crystal; case; method; remark; result
GaMe3 adsorbed on amorphous SiO2 with 4.1 OH per nm²; coverage 0.69 per nm², intact; r²SCAN+rVV10; "one small patch, and a learned potential made the glass; the surface is metastable, as it has a lower form"; "distortion energy of the surface on adsorption 0.18 eV; ΔE_def of the adsorbate 0.13 eV; interaction energy (E_int) of the distorted fragments, adsorbate and surface -1.11 eV; nonlocal dispersion contribution to the adsorption energy -0.32 eV"
W(110) (clean surface); "reaction HfCl4 → HfCl3* + Cl* at a full inhibitor layer of diethyl sulfide (bound by Et2S → C2H5S* + C2H5*; 2.7 per nm²), less one molecule per cell,, 1.48 nm² cell, gas at 10 Pa"; transition-state theory on optB88-vdW//r²SCAN+rVV10; "not checked against measurements; the product can fall back, so it assumes a further step that takes 1 s; with estimated vibrations"; "log10 of the net turnover frequency in s⁻¹ at 150 °C, neglecting competing reactions -3.2; log10 of the net turnover frequency in s⁻¹ at 250 °C, neglecting competing reactions -2.5; log10 of the net turnover frequency in s⁻¹ at 350 °C, neglecting competing reactions -2.0"
Si dangling bond (backed by three Si) with added H near the interface of HfO2/SiO2 on Si(001) (model 2); 0.8 Å into the Si from interface 1, the upper (001) face of Si against SiO2; HSE06; "one site in one model; a lower structure may be missing; this method missed its lab check"; "E_bind (EF at Si VBM, relative to interstitial H at 6.5 Å depth in Si, positive = bound) 2.00 eV; energy required to move the bound H to an interstitial site 6.5 Å into the Si when the Fermi level lies at mid-gap of Si 2.62 eV; energy released on capture of an interstitial H atom from 6.5 Å inside the Si (EC − EF = 0 in Si) 2.10 eV"
NbH3Cp adsorbed on Si-terminated NbSi2(10-12); -; rev-vdW-DF2; the surface itself rearranges; "sum of net atomic Bader charges over the adsorbate -0.40 e; work function change upon adsorption at one adsorbate per 1.53 nm² -0.69 eV; top harmonic vibrational frequency of the adsorbed species 3159 cm⁻¹"
interstitial Cr inside the layer in free-standing monolayer 2H-MoSe2; -; dielectric-dependent range-separated hybrid r²SCAN; "the same atoms are lower as another defect; such values missed their lab check"; "(0/−1) CTL above the VBM 1.91 eV; (0/−1) CTL below the CBM 0.52 eV; Fermi-level position of the 0/-1 charge-state transition, with the vacuum level as zero -4.07 eV"
the reaction Al(CH3)I2* → AlI2* + CH3* on Al/Sc-terminated Al3Sc(111); -; harmonic transition-state theory on r²SCAN+rVV10//rev-vdW-DF2; the same calculation in rev-vdW-DF2 missed its lab check on barriers; "200 °C forward rate constant, log10(k/s⁻¹) 2.0; 300 °C forward rate constant, log10(k/s⁻¹) 3.7; 400 °C forward rate constant, log10(k/s⁻¹) 4.9; log10 of the reverse rate coefficient in s⁻¹ per surface site at 300 °C, for unit coverages of the reacting species 7.7; log10 of the reaction probability per gas-surface collision at 300 °C 0.0"
the gas-phase reaction Al(N(CH3)2)2(hfac) → Al(CH3NCH2)(hfac) + HN(CH3)2; hfac: hexafluoroacetylacetonate; ωB97M-V//PBE0-D3(BJ); "this method missed its lab check on main-group barriers; the saddle lies below the separated products"; transition-state enthalpy relative to reactants at 298 K, one step 231.6 kJ/mol
monoclinic HfO2; interstitial C atom, net spin 0 μB at charge 0 and 1 μB at charge -1, in a metastable form at charge -1; r²SCAN; "a lower electronic state was found; one charge is never the lowest (negative U); such values missed their lab check"; "reorganization energy in charge state 0, from the optimized geometry of charge state -1 1.82 eV; S (q = 0, from the q = -1 geometry) 56; effective vibrational quantum ħΩ at charge 0 along the generalized coordinate Q between charge states 0 and -1 29 meV; effective vibrational quantum ħΩ at charge -1 along the generalized coordinate Q between charge states 0 and -1 26 meV"